At the PW91 level, CdPb(11-20) surface in P-6m2 (d_slab = 6.8 Å) shows a surface energy of 0.31 J/m². At the GGA-PBE level, L10 NiPd(110) surface (d_slab = 11.5 Å) shows a surface energy of 1.69 J/m². According to PET-OMat-S (machine-learned potential), the (010) surface of NbWMo in Fmm2 (9.0 Å film) has a surface energy of 2.73 J/m². At the PET-OMAD-S (machine-learned potential) level, Li4Ag2PbBi(11-20) surface in R3m (d_slab = 4.7 Å) shows a surface energy of 0.51 J/m². According to MACE-MPA-0 (machine-learned potential), Hg3Zn2CdS3Se3(10-10) surface in P31m (d_slab = 18.5 Å) has a surface energy of 0.18 J/m². At the PET-MAD-S 1.6 (machine-learned potential) level, ordered CdSe0.5Te0.5(11-20) surface in P3m1 (d_slab = 6.7 Å) shows a surface energy of 0.29 J/m². At the LDA level, Hg6SeTe5(010) surface in Cm (d_slab = 6.8 Å) (remark: doubtful: it includes the strain energy of another functional's geometry) shows a surface energy of 0.28 J/m². At the r²SCAN level, ordered TiSi0.5Ge0.5(010) surface in P-6m2 (d_slab = 5.2 Å) (remark: doubtful: it includes the strain energy of another functional's geometry) shows a surface energy of 1.79 J/m². According to LDA, the (010) surface of HfWO4 in Cmmm (7.0 Å film) (remark: doubtful: it includes the strain energy of another functional's geometry) has a surface energy of 1.11 J/m². At the revTPSS level, the (10-11) surface of trigonal Te in P3121 (14.8 Å film) (remark: doubtful: it includes the strain energy of another functional's geometry) shows a surface energy of 0.47 J/m². At the GGA-PBE level, the (110) surface of Y2PtZn in P4/mmm (5.0 Å film) shows a surface energy of 1.03 J/m². At the PET-OMat-S+D3(BJ) (machine-learned potential) level, the (010) facet of hafnium orthosilicate (HfSiO4) in Cmmm (d_slab = 13.0 Å) shows a surface energy of 1.53 J/m². According to LDA, the (10-10) surface of TiO in P-62m (11.4 Å film) has a surface energy of 2.40 J/m². According to LDA, dhcp aluminium(0001) surface (d_slab = 4.7 Å) has a surface energy of 0.89 J/m². Experimentally, Al (Fm-3m) has a mean surface energy of 0.98 J/m² (solid-vapor surface). According to optB88-vdW, β-trisilicon tetranitride(0001) surface (d_slab = 5.8 Å) (remark: doubtful: it includes the strain energy of another functional's geometry) has a surface energy of 2.87 J/m². In the lab, Si3N4 (phase not stated) shows a mean surface energy of 1.8 J/m² (clean powder). According to r²SCAN, Cs2TiBrICl4(100) surface in I4mm (d_slab = 7.4 Å) (remark: doubtful: it includes the strain energy of another functional's geometry) has a surface energy of 0.08 J/m².